First-principles data

## Cd2 Mg1 S1 Te2 [Cm]
r2SCAN+D3(BJ)-ATM results
ΔEf: -0.82 eV atom⁻¹

## Ir1 La2 Pd1 [Fm-3m]
SOGGA results
remark: doubtful: it includes the strain energy of another functional's geometry
ΔEf: -0.58 eV atom⁻¹

## LaCoIrGe2 [I-4m2]
GAM results
remark: doubtful: it includes the strain energy of another functional's geometry
ΔEf: -0.43 eV atom⁻¹

## Fe4 S4 V1 [I4/m]
PBEsol results
ΔEf: -0.54 eV atom⁻¹

## ordered Cd2Zr0.75Ti0.25O4 [P2]
vdW-DF-cx results
remark: doubtful: it includes the strain energy of another functional's geometry
ΔEf: -2.29 eV atom⁻¹

## Co6 Ge4 Sc1 Si2 [P6/mmm]
PET-OMat-S (machine-learned potential) results
ΔEf: -0.43 eV atom⁻¹

## Ag2 In1 [Pnma]
MACE-MPA-0 (machine-learned potential) results
ΔEf: -0.04 eV atom⁻¹

## Cl4 Cs2 I2 Te1 [I4/mmm]
HSE06 results
ΔEf: -1.23 eV atom⁻¹

## Br6 Cs1 Pb1 Tl1 [P312]
SevenNet-0 (machine-learned potential) results
ΔEf: -1.09 eV atom⁻¹

## LiBaBiCl6 [P312]
AM05 results
remark: doubtful: it includes the strain energy of another functional's geometry
ΔEf: -1.67 eV atom⁻¹

## Bi1 Ge2 Hf1 O8 [I-4m2]
PBEsol results
ΔEf: -1.96 eV atom⁻¹

## C1 Mo6 N7 Nb2 [P3m1]
PBEsol results
ΔEf: -0.72 eV atom⁻¹

## TiNbSi4 [C2/m]
r2SCAN results
ΔEf: -0.47 eV atom⁻¹

## Se4 V3 [C2/m]
HSE06 results
remark: not the ground state; doubtful: it includes the strain energy of another functional's geometry
ΔEf: -1.03 eV atom⁻¹

## As2 Bi1 Sb1 Se2 [C2/m]
r2SCAN+D3(BJ) results
ΔEf: -0.13 eV atom⁻¹

## ordered PtSe1.5S0.5 [P2/m]
TM results
remark: doubtful: it includes the strain energy of another functional's geometry
ΔEf: -0.36 eV atom⁻¹

## Hf2 Se6 Ta1 [R-3]
rev-vdW-DF2 results
ΔEf: -1.14 eV atom⁻¹

## I1 N1 U1 [P4/nmm]
PET-OMat-S (machine-learned potential) results
remark: doubtful: it includes the strain energy of another functional's geometry
ΔEf: -1.42 eV atom⁻¹

## Co10 Cr1 Mo1 Ti2 W2 [Imm2]
SevenNet-l3i5 (machine-learned potential) results
ΔEf: -0.18 eV atom⁻¹

## Co1 Cu1 Sn4 [R-3m]
r2SCAN+rVV10 results
ΔEf: 0.02 eV atom⁻¹

## ordered CsCuCdSe0.5S1.5 [Cm]
r2SCAN results
ΔEf: -0.88 eV atom⁻¹

## Ba2Mg2Au2SiGe3 [C2]
r2SCAN results
ΔEf: -0.57 eV atom⁻¹

## Au5 Cu4 Ge1 [P4/mmm]
SOGGA results
remark: doubtful: it includes the strain energy of another functional's geometry
ΔEf: -0.03 eV atom⁻¹

## Al2 As5 B1 In2 [R3m]
PBEsol results
ΔEf: -0.06 eV atom⁻¹